{"compound": "C7H5NO5", "space_group": "P-1", "system": "-0.75% (001) biaxial strain", "method": "HSE06+D3", "distance from hydrogen to the furthest atom in its first coordination sphere [Å]": 1.082}